First-principles data

Task: estimate the BLYP result for VTiSiGe (Pmm2).
Answer: E<sub>f</sub> -0.12 eV atom⁻¹

Q: What does GFN1-xTB (tight binding) give for Ni<sub>2</sub>Co<sub>3</sub>Si<sub>10</sub> (C2/m) (+1% uniaxial strain along [010])?
A: The atomic volume is 14.1 Å³ per atom.

Q: What does DFT-PBEsol give for NbCrS<sub>4</sub> (Cmmm) (-2.25% biaxial strain in the (001) plane)?
A: The computed band-gap energy is 0.00 eV.

Q: What does DFT-PBEsol give for HfZrRu2O8 (C222) (remark: not the ground state)?
A: The atomic volume is 12.9 Å³ per atom.

Q: What does CHGNet 0.3.0 (machine-learned potential) give for Mn3Fe3SnGe (P-6m2) (at 5 GPa)?
A: The atomic volume is 12.2 Å³ per atom.

Task: estimate the MACE-MPA-0 (machine-learned potential) result for HfSiO4 (Fmmm) (+2.4% biaxial strain in the (100) plane).
Answer: strain energy per atom 10.48 meV atom⁻¹ and average in-plane stress (tensile positive) 2.994 GPa

Task: estimate the SCAN result for TaScSr<sub>2</sub>O<sub>6</sub> (Pmm2).
Answer: computed minimum vertical band gap 2.228 eV

Q: What does DFT-PBEsol give for MoWO<sub>6</sub> (P4/nmm)?
A: The lowest zone-centre optic mode frequency (negative when imaginary) is -427.0 cm^-1.

Q: What does DFT (LDA) give for Al<sub>2</sub>BiLaO<sub>6</sub> (I-42m) (+1.5% uniaxial strain along [100], other dimensions held) (remark: doubtful)?
A: The hole eff. mass (directional harmonic avg.) is 1.494 m₀.

Q: What does PET-OMat-S+D3(BJ) (machine-learned potential) give for CsPbI2Br (P4/mmm)?
A: The structural energy difference relative to the Pmmm form is -8.01 meV atom⁻¹.

Q: What does DFT-PBE give for GaAl<sub>3</sub>N<sub>2</sub>As<sub>2</sub> (Fmm2)?
A: The lattice parameter a is 7.050 angstrom, the b-axis lattice constant is 7.272 angstrom, the cell length c is 10.18 angstrom, the D<sub>calc</sub> is 4.182 g/cc, the avg. NN distance r<sub>NN</sub> is 2.107 angstrom and the min. Ga–1NN distance is 2.168 angstrom.

Q: What does DFT-PBEsol give for defect chalcopyrite Ga<sub>2</sub>CdTe<sub>4</sub> (+2% biaxial strain in the (100) plane, other dimensions held)?
A: The computed minimum vertical band gap is 0.989 eV.

Task: estimate the DFT (LDA) result for CuInI3Br (Cm).
Answer: atomic volume 30.5 Å³ per atom

Q: What does SevenNet-l3i5 (machine-learned potential) give for ZnCd<sub>2</sub>MgO<sub>4</sub> (P3m1)?
A: The bulk modulus is 105 GPa.

Task: estimate the DFT (LDA) result for Ni (Fm-3m).
Answer: magnetic moment per atom 0.59 μ_B/atom
Measurements on it find a saturation moment per atom of 0.61 μB (fcc, 0 K).

Q: What does SCAN give for GaB2N2P (P3m1)?
A: The E<sub>f</sub> is -0.47 eV atom⁻¹.

Q: What does PBEsol+D3(BJ) give for Zn<sub>2</sub>Hg<sub>4</sub>Se<sub>3</sub>Te<sub>3</sub> (Pm) (remark: doubtful: it includes the strain energy of another functional's geometry)?
A: The E<sub>f</sub> is -0.20 eV atom⁻¹.

Task: estimate the DFT-r2SCAN result for Cs2FeGaS4 (C2) (-1.5% biaxial strain in the (001) plane).
Answer: largest local spin magnetic moment μ<sub>spin</sub> 3.622 μ_B

Q: What does PET-MAD-S 1.6+D3(BJ) (machine-learned potential) give for SnSiO<sub>4</sub> (P2<sub>1</sub>/c)?
A: The atomic volume is 9.7 Å³ per atom.

Q: What does MACE-MPA-0 (machine-learned potential) give for GeSi<sub>3</sub> (P3m1) (+0.8% uniaxial strain along [0001])?
A: The lowest zone-centre optic mode frequency (negative when imaginary) is 116.4 cm^-1.

Q: What does MACE-MPA-0 (machine-learned potential) give for In<sub>2</sub>Cd<sub>3</sub>SiO<sub>8</sub> (Cm) (-2% biaxial strain in the (100) plane)?
A: The atomic volume is 13.4 Å³ per atom.

Q: What does DFT (LDA) give for Fe3Al (Fm-3m)?
A: The mean density of states in a window of roughly ±0.2 eV centred on E<sub>F</sub> is 1.270 states/eV per atom, the average v<sub>F</sub> is 1.756 10⁵ m/s, the spin polarization near the Fermi level is 17.06 % and the largest local spin magnetic moment μ<sub>spin</sub> is 2.137 μ_B.
As measured, Fe3Al (Fm-3m) has an ordered moment of 1.46 μB (D03, for Fe, 298 K, A site, neutron diffraction).

Task: estimate the DFT-r2SCAN result for NaHTeO<sub>4</sub> (P2<sub>1</sub>/c).
Answer: electron band mass 0.56 m₀

Q: What does DFT-HSE06 give for gamma-MgH<sub>2</sub> (Pbcn) (started as Pca21)?
A: The computed minimum vertical band gap is 4.893 eV.